According to HSE06 on r2SCAN+rVV10 geometries, the 4H polytype of RbNbO₃ (stress-free) (remark: not checked against measurements; the perovskite cell is probably only metastable; the 4H hexagonal cell's phonons weren't tested) has an energy with the perovskite phase taken as zero of 76.6 meV per formula unit.